First-principles data

CsBeSiH5 [P2_1/c] by r2SCAN meta-GGA -> bulk modulus 8 GPa
Mg6SnSe8 [Fm-3m] by r2SCAN+rVV10 -> bulk modulus 58 GPa
MoRe4C3 [P-6m2] by r2SCAN meta-GGA -> bulk modulus 410 GPa
Mg3HfTi5O3N6 [I4mm] by r2SCAN meta-GGA -> bulk modulus 236 GPa
Eu3GaO [I4/mcm] by r2SCAN meta-GGA -> bulk modulus 53 GPa
CaPtO3 [Cmcm] by r2SCAN meta-GGA -> bulk modulus 170 GPa
W2NiPt3 [Pmm2] by r2SCAN meta-GGA -> bulk modulus 304 GPa
SrAs2O6 [P6_3/mcm] by r2SCAN meta-GGA -> bulk modulus 125 GPa
GdCu2O4 [C2/c] by r2SCAN+U -> bulk modulus 170 GPa
Ca2TaRu2 [I4/mmm] by r2SCAN meta-GGA -> bulk modulus 65 GPa
Co8Zn3Ge5 [Pm-3m] by r2SCAN meta-GGA -> bulk modulus 184 GPa
CsSnP [P6_3mc] by r2SCAN meta-GGA -> bulk modulus 29 GPa
V5S8 [C2/m] by r2SCAN meta-GGA -> bulk modulus 53 GPa
Li2Te2O5 [Pbcn] by r2SCAN meta-GGA -> bulk modulus 28 GPa
MgAu2I4 [P2/m] by r2SCAN meta-GGA -> bulk modulus 9 GPa
Ba16Ru3O20 [Immm] by r2SCAN meta-GGA -> bulk modulus 86 GPa
MgHfO3 (magnesium hafnate) [R3c] by r2SCAN+U -> bulk modulus 172 GPa
Eu2Mo3O12 [C2/c] by r2SCAN meta-GGA -> bulk modulus 65 GPa
Cu2O3 [Fdd2] by r2SCAN+U+rVV10 -> bulk modulus 126 GPa
Rh3Pb3Bi4 [I4/mcm] by r2SCAN+rVV10 -> bulk modulus 85 GPa
Hf2MoSi2 [P4/mbm] by r2SCAN meta-GGA -> bulk modulus 183 GPa
ReAu11Bi6Sb12Te6 [P3] by r2SCAN meta-GGA -> bulk modulus 74 GPa
Ag2Te3O8 [P2_1/c] by r2SCAN meta-GGA -> bulk modulus 48 GPa
Li2Pd2Cu [I4/mmm] by r2SCAN meta-GGA -> bulk modulus 62 GPa
BeCN2 [Cmc2_1] by r2SCAN meta-GGA -> bulk modulus 201 GPa
NbIn4 [Im-3m] by r2SCAN meta-GGA -> bulk modulus 64 GPa
Pt2AuSb2Te4 [P-3m1] by r2SCAN+rVV10 -> bulk modulus 63 GPa
Y4Hf3O12 [P-1] by r2SCAN meta-GGA -> bulk modulus 174 GPa
Ti2Ge [P-62m] by r2SCAN meta-GGA -> bulk modulus 141 GPa
Ti3Si2 [P6322] by r2SCAN meta-GGA -> bulk modulus 145 GPa
Ta6Ni16Ga4Ge3 [I4/mmm] by r2SCAN meta-GGA -> bulk modulus 220 GPa
Li2MgCl4 [Fd-3m] by r2SCAN meta-GGA -> bulk modulus 33 GPa